DFT results

B3LYP-D4/C-PCM predicts that the third transition state in the aqueous cleavage of the In-O bond of In(OH)2(H2O)-OIn(OH)2(H2O) (a cluster model of In2O3) by H2PO4⁻ (3 further explicit waters, etchant at 1 mol/L, a path on which the metal first binds the new group; at this point: In-O breaks) has an In–O(leaving group) distance of 2.932 Å and a magnitude of the unstable-mode frequency of 107 cm-1. ωB97X-D3(BJ) gives gaseous In(OiPr)3 (name: triisopropoxoindium) a distance from central In to ligand O of 1.976 Å and an O-In-O bond angle of 120 °. ωB97X-D3(BJ) predicts that gaseous In(OSiH3)⁻ (doublet, anion of: (siloxo)indium) has an In-O internuclear distance of 2.146 Å.